a single Ti adatom at a B step (with a triangular microfacet) of Ir(111) by r2SCAN+rVV10 => nearest-neighbor Ir distance at the step foot 2.43 Å, Bader charge at the step's foot 1.45 e, Hirshfeld local magnetic moment magnitude at the bottom of the step 0.00 Bohr magnetons